compound; system; theory; remark; result
loss of a C atom from CCO* to the W(110) surface, leaving CO* + C*; -; harmonic transition-state theory on rev-vdW-DF2; this method missed its lab check on barriers; "200 °C forward rate constant, log10(k/s⁻¹) 4.9; 300 °C forward rate constant, log10(k/s⁻¹) 6.5; 400 °C forward rate constant, log10(k/s⁻¹) 7.6; log10 of the reverse rate constant in s⁻¹ at 300 °C, per site at unit coverages 3.6"
a free-standing (-111) film of 6 cation layers cut from monoclinic (P21/c) HfO2; bare, doped with 1 Ca for Hf and 1 O vacancy per 44 Å² cell, dopants in the outermost cation layer; LDA on r2SCAN+rVV10 geometries; not checked against measurements; "solution energy (taking up rock-salt CaO and giving off monoclinic HfO2) -0.642 eV per Ca; change in the vacuum level difference across the slab relative to the undoped slab (surface closer to the dopants minus surface farther away) -0.88 eV"
regular Si-O bond near the a-La2O3/a-SiO2 interface; 2.7 Å into the amorphous SiO2 from interface 1, total charge 0, reaction: Si-O + a free H atom → Si• + H-O; RPBE; "one path at one site in one model; an end point may not be fully relaxed; may include a change elsewhere in the stack; not checked against measurements"; energy of the final state relative to the neutral site alone and a free H atom 0.04 eV
electron-impact ion-pair formation from gas-phase GeH3Br giving GeH3⁺ and Br⁻; -; PBE0-D3(BJ)//ωB97X-D3(BJ); not checked against measurements; E_th (thermochemical, 0 K) 8.25 eV
GaN in the NaCl (B1) structure containing 33.3% lutetium on the metal sites; zero stress, one Ga32Lu16N48 special quasirandom structure (SQS); HSE06 on r2SCAN+rVV10 geometries; the same calculation in r2SCAN+rVV10 missed its lab check; energy relative to the wurtzite phase 468.6 meV per formula unit
solid Al(C5H7O3)3 (C5H7O3 has SMILES COC(=O)C=C(C)[O-]); molecular crystal, SG P-1, 2 f.u./primitive cell; rev-vdW-DF2; "this method missed its lab check on differences between like compounds; probably too high, as the crystal has no thermal expansion or disorder; a very soft mode may overstate the entropy and pressure"; solid-to-vapor entropy change at 1 bar and 298 K 300 J/(mol K)
amorphous In-Ga-Zn oxide (In:Ga:Zn = 3:1:2); "In atom (bonded to 5 O; 3.79 Å from the defect) at an O vacancy (charge +2; the missing O was bonded to 3 In and 1 Zn; nearest metals Zn at 1.9 Å, In at 1.9 Å, In at 2.6 Å, In at 2.9 Å and In at 3.0 Å)"; HSE06 on r2SCAN geometries; "such values missed their lab check, which had only other elements; a learned potential made the glass"; quadrupole coupling constant C_Q of ¹¹⁵In -331 MHz
planar-constrained layered hexagonal phase of Al0.67Sc0.33N with 4.17% of the cations replaced by Mg and 4.17% of the anions by O; zero stress, one Al30Sc16Mg2N46O2 special quasirandom structure (SQS); r²SCAN; not checked against measurements; "cell length a 3.437 Å; unit-cell dimension along the c axis 4.310 Å"
HfO2(-111) (monoclinic, clean surface); "surface Hf atom (bonded to 6 O, and to F of the adsorbate; 1.3 Å below the adsorbate-free surface's top heavy atom; one of 2 alike) beside intact adsorbed WF6, surface coverage 0.76 nm⁻²"; r2SCAN+rVV10; at best metastable, as a reacted form is lower; "smallest bonded Hf–O distance 2.09 Å; largest bonded Hf–O distance 2.21 Å; length of the Hf-F bond to the adsorbed species 2.12 Å"
one iron atom on an unsupported 1H-MoS2 monolayer with two neighbouring columns of sulfur removed; -; rev-vdW-DF2 on r2SCAN+rVV10 geometries; the same calculation in r2SCAN+rVV10 missed its lab check; "−ΔE_ads at the most stable site, relative to the free atom 4.14 eV; relative energy of the permeation transition state (reference: isolated atom) -2.64 eV; energy at the most stable site relative to an adatom on the pristine sheet -1.85 eV; energy of the penetration transition state referenced to the adatom on the pristine sheet -0.35 eV"
initially bare InP(110), after adsorbing 16.3 H per nm²; removal of one surface atom as InH3(g), 1.47 nm² cell; HSE06//r2SCAN+rVV10; "not checked against measurements; a rebuilt layer, which a real surface needn't reach; an upper bound"; lowest removal energy found among the sites, with any ligands supplied by the surface 2.92 eV
wz-AlN:Mg,Si with 4.17% Mg and 4.17% Si as percentages of all cation sites; zero stress, one Al44Mg2Si2N48 special quasirandom structure (SQS); r2SCAN+rVV10; -; "mass density 3.269 g/cm^3; effective polar phonon frequency perpendicular to c 675 cm⁻¹; effective polar-mode frequency along the c-axis 620 cm⁻¹"